formula & space group & theory & stiffness coefficient c$_{11}$ [GPa] & stiffness coefficient c$_{12}$ [GPa] & stiffness coefficient c$_{13}$ [GPa] & stiffness coefficient c$_{22}$ [GPa] & stiffness coefficient c$_{23}$ [GPa] & stiffness coefficient c$_{33}$ [GPa] \\
\hline
Ba4NiSbO8 & Cmmm & r2SCAN+U & 195 & 62.4 & 49.3 & 183 & 59.0 & 195 \\